Computed values

DFT (r2SCAN) gives CoK5SeO2 (P4/mmm, #123) a max. atomic spin moment m_s of 1.754 μ_B. PBEsol+SOC predicts that Tl2MnSnCl6 (R-3) (remark: not the ground state) has a max. atomic spin moment m_s of 4.381 μ_B and a highest atom-resolved orbital moment m_L in absolute value of 0.004 μ_B.